Computed values

With r²SCAN, we obtain for Ti$_{4}$CN$_{3}$ [No. 13] a L* value of 60, an a* of 33, a CIE 1976 b* coordinate of 6 and a chroma C* of 33.